Calculated properties

* BaSrMgTaO6 [F-43m]: r2SCAN shear modulus 71.8 GPa, Young's modulus 182 GPa, Poisson ratio 0.27, density 6.56 g/cm³, hydrostatic bulk modulus 132 GPa, universal anisotropy index 0.01
* Mn2Ni3Pt3 [Pmmm]: r2SCAN volume 13 Å³ per atom
* Au4In3Sn [Pmm2]: r2SCAN interband ε2 (3 eV) 7.1, interband ε2 (5 eV) 3.7
* MgIn [R-3m]: r2SCAN quadrupole coupling size (In) 266 MHz, highest NQR line (In) 44.3 MHz